Calculations on monoclinic Cu1 Pt2 Se4 in P2/m with r2SCAN+rVV10 yield a ΔE_f of -0.4 eV/atom.
With r²SCAN, we obtain for C14 Laves phase ThMn₂ in P6₃/mmc a ΔE_f of 0.0 eV/atom.